Computed values

GGA-PBEsol run on CdMnS2 (space group R3m), neutral Cd vacancy, 28-atom cell finished: calculated largest E_g near the Fermi energy = 0.304 eV, calculated highest occupied to lowest unoccupied eigenvalue gap = 0.000 eV; vs measured: undoped Mn0.5Cd0.5S (alloy): optical gap = 2.24 eV (powder, direct-gap plot, (αhν)^2, diffuse reflectance Tauc plot)
r²SCAN run on TiVO₄ (100) surface (space group Cmmm, no. 65), 6.4 Å thick film finished: E_vac − E_CBM = 5.59 eV